Simulation summary

Formula; Symmetry; Case; Method; Remark; Result
SnAl₂Ag₉; No. 123; neutral point defect Vac_Ag (site 3 of 4), periodic cell with 24 atoms; r²SCAN+SOC; -; N(E) within ~0.4 eV of EF 0.312 states/eV per atom
RuMo₅Nb₆; No. 71; -; WC; -; N(E) within ~0.4 eV of EF 0.613 states/eV per atom
PdLa₃; No. 63; neutral point defect Vac_Pd, periodic cell with 24 atoms; HSE06 hybrid DFT; -; N(E) within ~0.4 eV of EF 1.125 states/eV per atom
ordered Sc₃SiTe₁.₅Se₀.₅; No. 2; neutral point defect Vac_Te (site 2 of 2), periodic cell with 36 atoms; HSE06 hybrid DFT; -; N(E) within ~0.4 eV of EF 0.339 states/eV per atom
Pd₄La₂Ge₃As; No. 99; neutral point defect Vac_La (next to 8 Ge and 8 Pd), periodic cell with 30 atoms; rVV10; -; N(E) within ~0.4 eV of EF 0.560 states/eV per atom
MoTaS₂Se₂; No. 156; -; optB88-vdW; -; N(E) within ~0.4 eV of EF 0.363 states/eV per atom
Heusler NbCo2Al; Fm-3m; Fe substituting for Co, 1 in 16; optB88-vdW; -; "N(E) within ~0.4 eV of EF 0.534 states/eV per atom; spin polarisation near the Fermi level 24.24 %; total spin magnetic moment of the cell 15.1 Bohr magnetons; maximum spin magnetic moment on a single atom 0.970 Bohr magnetons"
LaCoNi; P-6m2; neutral N interstitial, 24-atom cell; HISS; doubtful: the average over energy may be far from the value at the Fermi level itself, and can even change the other way; N(E) within ~0.4 eV of EF 0.386 states/eV per atom
D022 Pd₃V; No. 139; point defect Mo_V, x_Mo = 20%; GGA-PBEsol; -; "N(E) within ~0.4 eV of EF 0.860 states/eV per atom; spin polarisation near the Fermi level 19.81 %; total spin magnetic moment of the cell 2.247 Bohr magnetons; maximum spin magnetic moment on a single atom 0.571 Bohr magnetons"
Ga₂FeRu₃; No. 123; point defect Cd_Ga, 1 of 8 replaced; r2SCAN meta-GGA; -; "N(E) within ~0.4 eV of EF 0.812 states/eV per atom; spin polarisation near the Fermi level -3.90 %; total spin magnetic moment of the cell 1.23 Bohr magnetons; maximum spin magnetic moment on a single atom 3.124 Bohr magnetons"
Pt5AgSi; P4/mmm; -; rMS-RPBEl; -; N(E) within ~0.4 eV of EF 0.725 states/eV per atom
diamond cubic tin; -; point defect Pt_Sn, 1 of 32 replaced; DFT-LDA; -; N(E) within ~0.4 eV of EF 0.259 states/eV per atom
Al₃V₅; No. 12; -; GGA-PBEsol; -; N(E) within ~0.4 eV of EF 0.905 states/eV per atom
Cr₃Hf₂Si; No. 194; point defect Ge_Si, x_Ge = 16.7%; HSE06 hybrid DFT; -; N(E) within ~0.4 eV of EF 0.646 states/eV per atom
TiMo2VS8; P3m1; -; r2SCAN meta-GGA; -; "N(E) within ~0.4 eV of EF 0.195 states/eV per atom; spin polarisation near the Fermi level -19.15 %; maximum spin magnetic moment on a single atom 0.982 Bohr magnetons"
Pd₉Nb₂Y; No. 123; point defect Ta_Nb, 1 of 8 replaced; rMS-RPBEl; -; N(E) within ~0.4 eV of EF 0.860 states/eV per atom
Sc2AuGa3; P3m1; neutral Sc-on-Au antisite, 36-atom cell; HSE06 hybrid DFT; -; N(E) within ~0.4 eV of EF 0.279 states/eV per atom
NbHfN₂; No. 57; neutral point defect Vac_Hf, periodic cell with 32 atoms; HSE06 hybrid DFT; -; N(E) within ~0.4 eV of EF 0.245 states/eV per atom
Sn5Ge6C; Cm; neutral Sn-on-Ge antisite (site 5 of 6), 36-atom cell; r2SCAN meta-GGA; -; N(E) within ~0.4 eV of EF 0.113 states/eV per atom
MoNbTaS₅Se; No. 1; -; TASK; -; N(E) within ~0.4 eV of EF 0.549 states/eV per atom
Mn₂TaS₆; No. 12; neutral point defect Vac_Mn, periodic cell with 27 atoms; r²SCAN+rVV10; -; "N(E) within ~0.4 eV of EF 0.207 states/eV per atom; spin polarisation near the Fermi level 32.26 %; total spin magnetic moment of the cell 13.89 Bohr magnetons; maximum spin magnetic moment on a single atom 3.053 Bohr magnetons"
Cu₂Pd₉Cr; No. 123; -; BEEF-vdW; not the ground state; "N(E) within ~0.4 eV of EF 1.090 states/eV per atom; spin polarisation near the Fermi level 22.06 %; maximum spin magnetic moment on a single atom 2.850 Bohr magnetons"
NbTa₂Si₂; No. 127; point defect Mn_Nb, 1 of 6 replaced; GGA-PBEsol; -; "N(E) within ~0.4 eV of EF 0.532 states/eV per atom; spin polarisation near the Fermi level -4.12 %; total spin magnetic moment of the cell 3.059 Bohr magnetons; maximum spin magnetic moment on a single atom 2.732 Bohr magnetons"
Pt₄TiSe₈Te₂; No. 156; neutral point defect Te_Pt (site 3 of 4), periodic cell with 45 atoms; r²SCAN+D3(BJ); doubtful: the average over energy may be far from the value at the Fermi level itself, and can even change the other way; N(E) within ~0.4 eV of EF 0.377 states/eV per atom
Sc₃AsSe; No. 11; -; HSE06 hybrid DFT; -; N(E) within ~0.4 eV of EF 0.461 states/eV per atom
TaWB; P4/mbm; -; GGA-PBEsol; -; N(E) within ~0.4 eV of EF 0.415 states/eV per atom
AgAuSn; F-43m; -; LDA+SOC; -; N(E) within ~0.4 eV of EF 0.386 states/eV per atom
Al₂MoTi₃; No. 164; neutral point defect Ti_Mo, periodic cell with 54 atoms; DFT-LDA; -; N(E) within ~0.4 eV of EF 0.671 states/eV per atom
TiWO₄; No. 26; -; MS-PBEl; -; N(E) within ~0.4 eV of EF 0.437 states/eV per atom
AlB2-type MgB2; P6/mmm; -; vdW-DF3-opt1; -; N(E) within ~0.4 eV of EF 0.234 states/eV per atom
InAu₃Pd₂; No. 70; point defect Ga_In, x_Ga = 25%; r²SCAN+SOC; -; N(E) within ~0.4 eV of EF 0.341 states/eV per atom
CaY2HfAs4; P2/m; V substituting for Hf, 1 in 4; GGA-PBEsol; -; "N(E) within ~0.4 eV of EF 0.253 states/eV per atom; spin polarisation near the Fermi level 29.33 %; total spin magnetic moment of the cell 1.264 Bohr magnetons; maximum spin magnetic moment on a single atom 1.427 Bohr magnetons"